Calculated properties

Task: estimate the CHGNet 0.3.0 (machine-learned potential) result for Cu1 Mg2 in Fm-3m (on the lattice of Mg2Ni).
Answer: polycrystalline P-wave velocity 4.857 km/s, transverse acoustic velocity v_T in polycrystalline form 1.979 km/s and Debye characteristic temperature from elastic data 249.1 K

Task: estimate the DFT-PBEsol result for B2 Co3 Zn2 in Cmmm.
Answer: polycrystalline P-wave velocity 5.917 km/s, transverse acoustic velocity v_T in polycrystalline form 3.029 km/s and Debye characteristic temperature from elastic data 475.8 K

Q: What does PET-MAD-S 1.6 (machine-learned potential) give for In3AlP2Sb2 in Cm?
A: The polycrystalline P-wave velocity is 4.300 km/s, the transverse acoustic velocity v_T in polycrystalline form is 2.350 km/s and the Debye characteristic temperature from elastic data is 255.5 K.

Q: What does DFT-PBEsol give for Cr1 Nb1 Si6 Ta4 in P2/m?
A: The polycrystalline P-wave velocity is 4.904 km/s, the transverse acoustic velocity v_T in polycrystalline form is 2.361 km/s and the Debye characteristic temperature from elastic data is 313.1 K.

Q: What does MACE-MPA-0 (machine-learned potential) give for manganese monosilicide (MnSi) in P2_13 (on the lattice of WSi)?
A: The polycrystalline P-wave velocity is 4.904 km/s, the transverse acoustic velocity v_T in polycrystalline form is 3.684 km/s and the Debye characteristic temperature from elastic data is 481.0 K.
In experiments on unstrained MnSi (phase not stated), the Debye temperature is 660 K (from elastic constants, calculated from measured elastic constants).

Q: What does SevenNet-l3i5 (machine-learned potential) give for double perovskite Ba2MgWO6 in Fm-3m?
A: The polycrystalline P-wave velocity is 5.485 km/s, the transverse acoustic velocity v_T in polycrystalline form is 3.103 km/s and the Debye characteristic temperature from elastic data is 426.8 K.

Q: What does PET-OMAD-S (machine-learned potential) give for cobalt monosilicide (CoSi) in P2_13 (on the lattice of VSi)?
A: The polycrystalline P-wave velocity is 4.362 km/s, the transverse acoustic velocity v_T in polycrystalline form is 2.937 km/s and the Debye characteristic temperature from elastic data is 406.5 K.
When unstrained CoSi (B20, P213) is measured, the Debye temperature is 625 K (from elastic constants).

Task: estimate the MACE-MPA-0 (machine-learned potential) result for Fe4 In1 Ti1 in F-43m.
Answer: polycrystalline P-wave velocity 5.543 km/s, transverse acoustic velocity v_T in polycrystalline form 3.028 km/s and Debye characteristic temperature from elastic data 420.9 K

Task: estimate the SevenNet-l3i5 (machine-learned potential) result for Fe8Co4SnGe3 in P-43m.
Answer: polycrystalline P-wave velocity 4.419 km/s, transverse acoustic velocity v_T in polycrystalline form 1.845 km/s and Debye characteristic temperature from elastic data 269.7 K

Q: What does DFT (r2SCAN) give for Ag2 Al4 Co1 Pt1 in P4mm?
A: The polycrystalline P-wave velocity is 4.914 km/s, the transverse acoustic velocity v_T in polycrystalline form is 2.435 km/s and the Debye characteristic temperature from elastic data is 333.2 K.

Task: estimate the PET-OMat-S (machine-learned potential) result for Al7 Ti1 in Fm-3m.
Answer: polycrystalline P-wave velocity 6.956 km/s, transverse acoustic velocity v_T in polycrystalline form 3.674 km/s and Debye characteristic temperature from elastic data 482.9 K

Q: What does DFT-PBEsol give for Ir1 Re3 in Pm-3m?
A: The polycrystalline P-wave velocity is 5.680 km/s, the transverse acoustic velocity v_T in polycrystalline form is 3.230 km/s and the Debye characteristic temperature from elastic data is 439.7 K.

Task: estimate the DFT (r2SCAN) result for CuFeSb in P4/nmm.
Answer: polycrystalline P-wave velocity 4.460 km/s, transverse acoustic velocity v_T in polycrystalline form 2.326 km/s and Debye characteristic temperature from elastic data 307.9 K

Task: estimate the DFT-PBEsol result for B2 Co1 Mn1 in Pmc2_1 (at 6 GPa).
Answer: polycrystalline P-wave velocity 8.637 km/s, transverse acoustic velocity v_T in polycrystalline form 4.761 km/s and Debye characteristic temperature from elastic data 801.1 K

Task: estimate the DFT (r2SCAN) result for In1 Ir7 in Fm-3m (on the lattice of Pt7In).
Answer: polycrystalline P-wave velocity 4.678 km/s, transverse acoustic velocity v_T in polycrystalline form 2.692 km/s and Debye characteristic temperature from elastic data 354.9 K

Task: estimate the DFT-PBEsol result for Ni7 Rh1 in Fm-3m.
Answer: polycrystalline P-wave velocity 6.187 km/s, transverse acoustic velocity v_T in polycrystalline form 3.333 km/s and Debye characteristic temperature from elastic data 499.8 K